First-principles data

When TlGaO2 [P212121, no. 19] is calculated with DD-r2SCANH with spin-orbit coupling, the excess of the least direct gap over the band gap by DD-r2SCANH is 0.10 eV.

When ZnScInS4 [Imma, no. 74] is calculated with DD-r2SCANH with spin-orbit coupling, the excess of the least direct gap over the band gap by DD-r2SCANH is 0.00 eV.

We ran DD-r2SCANH with spin-orbit coupling on Rb2NaTaS4 [C2, no. 5] and found that its excess of the least direct gap over the band gap by DD-r2SCANH is 0.25 eV.

When KAuS2 [P4/mbm, no. 127] is calculated with DD-r2SCANH with spin-orbit coupling, the excess of the least direct gap over the band gap by DD-r2SCANH is 0.39 eV.

We ran DD-r2SCANH with spin-orbit coupling on BaAlSiH [P3m1, no. 156] and found that its excess of the least direct gap over the band gap by DD-r2SCANH is 0.43 eV.

When ZrIBr [R3m, no. 160] is calculated with DD-r2SCANH with spin-orbit coupling, the excess of the least direct gap over the band gap by DD-r2SCANH is 0.71 eV.

We ran DD-r2SCANH with spin-orbit coupling on Mg2NbN3 [C2/c, no. 15] and found that its excess of the least direct gap over the band gap by DD-r2SCANH is 0.49 eV.

We ran DD-r2SCANH with spin-orbit coupling on Y3SbTe2Cl2 [Cmmm, no. 65] and found that its excess of the least direct gap over the band gap by DD-r2SCANH is 0.51 eV.

We ran DD-r2SCANH with spin-orbit coupling on Ba2Ca2As2O [I4/mmm] and found that its excess of the least direct gap over the band gap by DD-r2SCANH is 0.00 eV.

We ran DD-r2SCANH on rock-salt NaCl [Fm-3m] and found that its excess of the least direct gap over the band gap by DD-r2SCANH is 0.00 eV.

We ran DD-r2SCANH with spin-orbit coupling on Lu3H2Te3F [P-62m] and found that its excess of the least direct gap over the band gap by DD-r2SCANH is 0.49 eV.

When Be2(CO3)F2 [Pba2, no. 32] is calculated with DD-r2SCANH, the excess of the least direct gap over the band gap by DD-r2SCANH is 0.24 eV.

We ran DD-r2SCANH with spin-orbit coupling on Li5Hg2As3Se12 [I-4, no. 82] and found that its excess of the least direct gap over the band gap by DD-r2SCANH is 0.02 eV.

We ran DD-r2SCANH with spin-orbit coupling on scheelite-type BaMoO4 [I41/a, no. 88] and found that its excess of the least direct gap over the band gap by DD-r2SCANH is 0.00 eV.

When pyrochlore KTaO3 is calculated with DD-r2SCANH with spin-orbit coupling, the excess of the least direct gap over the band gap by DD-r2SCANH is 0.20 eV.

When CsKAs2O6 [C2, no. 5] is calculated with DD-r2SCANH with spin-orbit coupling, the excess of the least direct gap over the band gap by DD-r2SCANH is 0.18 eV.

When CaCl2 [P42/nmc, no. 137] is calculated with DD-r2SCANH, the excess of the least direct gap over the band gap by DD-r2SCANH is 0.00 eV.

We ran DD-r2SCANH with spin-orbit coupling on CsH2P3O9 [P1, no. 1] and found that its excess of the least direct gap over the band gap by DD-r2SCANH is 0.02 eV.

When chalcopyrite CuGaTe2 [I-42d] is calculated with DD-r2SCANH with spin-orbit coupling, the excess of the least direct gap over the band gap by DD-r2SCANH is 0.00 eV.

We ran DD-r2SCANH with spin-orbit coupling on Cu2TiCl6 [R-3] and found that its excess of the least direct gap over the band gap by DD-r2SCANH is 0.09 eV.

When black orthorhombic CsPbI3 is calculated with DD-r2SCANH with spin-orbit coupling, the excess of the least direct gap over the band gap by DD-r2SCANH is 0.00 eV.

When Ba2HfZrO6 [Fm-3m, no. 225] is calculated with DD-r2SCANH with spin-orbit coupling, the excess of the least direct gap over the band gap by DD-r2SCANH is 0.00 eV.

We ran DD-r2SCANH with spin-orbit coupling on CsAu3Se2 [P-3m1, no. 164] and found that its excess of the least direct gap over the band gap by DD-r2SCANH is 0.13 eV.

When Rb2Pb2O3 [R32, no. 155] is calculated with DD-r2SCANH with spin-orbit coupling, the excess of the least direct gap over the band gap by DD-r2SCANH is 0.02 eV.